{"compound": "zinc-blende SiGe", "system": "Si self-interstitial, Td-symmetric defect with charge q = +2 in the ordered alloy", "method": "DFT (r2SCAN)", "remark": "further local modes may be missing", "average Si–Si bond length over 4 bonds to the defect Si in a 64-site supercell with one k-point [Å]": 2.477, "total spin moment m_spin [μ_B]": 0}
{"compound": "4H-SiC", "space_group": "P63mc", "system": "Si-on-C antisite, 4H polytype, charge state 0, C_3v symmetry", "method": "RPBE at r²SCAN's lattice", "mean Si–Si distance (defect Si to 4 neighbours) [Å]": 2.151}